We ran r2SCAN on rescaled PBEsol geometries on a free-standing wire, 0.43 nm across and running along [101̄0], of cobalt metal [No. 194] (6 atoms per unit cell) (remark: a lower magnetic state may have been missed) and found that its maximum magnetic moment per atomic site is 2.10 μ_B, its lowest site magnetic moment (largest moment taken as positive) is 1.95 μ_B and its sum of local magnetic moments per 6-atom cell is 12.30 μ_B.

When a free-standing 1.76 nm thick (111) film of Rh [Fm-3m] (8 atomic layers, with 8 H atoms/nm² adsorbed in an ordered layer on the top face) is calculated with r2SCAN meta-GGA (remark: magnetic here, unlike the bulk, perhaps spuriously; functionals differ widely on its moments), the maximum magnetic moment per atomic site is 0.35 μ_B, the lowest site magnetic moment (largest moment taken as positive) is -0.23 μ_B and the sum of local magnetic moments per 17-atom cell is 0.33 μ_B.

When a free-standing wire, 0.99 nm across and running along [0001], of elemental ruthenium [No. 194] (24 atoms per unit cell) is calculated with r2SCAN meta-GGA (remark: magnetic here, unlike the bulk, perhaps spuriously; functionals differ widely on its moments), the maximum magnetic moment per atomic site is 1.28 μ_B, the lowest site magnetic moment (largest moment taken as positive) is -1.28 μ_B and the sum of local magnetic moments per 24-atom cell is 0.00 μ_B.

We ran PBEsol on rescaled r2SCAN geometries on an unsupported (110) film with a thickness of 0.63 nm, made of ruthenium monoaluminide [No. 221] (3 atomic planes, ordered array of 7.9 O adatoms per nm² on the upper surface) (remark: functionals differ widely on its moments) and found that its maximum magnetic moment per atomic site is 0.00 μ_B.

We ran PBEsol on rescaled r2SCAN geometries on a free-standing wire, 1.08 nm across and running along [100], of cobalt monosilicide [No. 198] (38 atoms per unit cell, composition Co₁₉Si₁₉) (remark: functionals differ widely on its moments) and found that its maximum magnetic moment per atomic site is 0.35 μ_B, its lowest site magnetic moment (largest moment taken as positive) is -0.02 μ_B and its sum of local magnetic moments per 38-atom cell is 1.82 μ_B.

When an unsupported (111) film with a thickness of 1.11 nm, made of iridium [No. 225] (5-atomic-layer-thick film) is calculated with PBEsol on rescaled r2SCAN geometries, the maximum magnetic moment per atomic site is 0.00 μ_B.